Simulation summary

[r²SCAN] Ca5(PO4)3F (P63/m): d_NN(P–O) = 1.54 Å, d_NN(Ca–F) = 2.30 Å, d_NN(Ca–O) = 2.34 Å